We ran HISS on missing N atom near the interface of a Si₃N₄ film on GaN(11̄00) (2.5 Å into the amorphous Si3N4 from interface 2, at a site bonded to 3 Si) (remark: one site in one model; the same calculation in HSE06 missed its lab check) and found that its (+1/0) charge transition level above the VBM of GaN is 3.50 eV.
When missing N atom near the interface of a SiO₂ film on GaN(11̄00) (0.5 Å into the GaN from interface 1) is calculated with HISS (remark: one site in one model; a metastable level in HSE06; includes a wider rearrangement of the stack; the same calculation in HSE06 missed its lab check), the (+2/+1) charge transition level above the VBM of GaN is 1.69 eV.